Computed values

When Rb2CaPaSe4 (space group P2/m) is calculated with r2SCAN+rVV10 shifted to the HSE06 gap, the refractive index at 589 nm (at 36° from c) is 2.13, the refractive index at 589 nm (along b) is 2.24 and the refractive index at 589 nm (at 18° from a) is 2.27. When Tl2InAlSe4 (space group C2) is calculated with r2SCAN+rVV10, the electron density of states mass is 1.8 m_e, the effective density of conduction states at 300 K is 6e+19 per cm³, the distance to the next conduction band is 0.46 eV, the hole mass is 0.68 m_e, the hole density of states mass is 1.1 m_e and the effective density of valence states at 300 K is 2.7e+19 per cm³. When YScRhZn (space group F-43m) is calculated with DFT (r2SCAN), the states at the Fermi level is 0.59 per eV per atom. When BaEu2NiO5 (space group Immm) is calculated with r2SCAN+U, the largest spin moment within a sphere is 6.04 μB.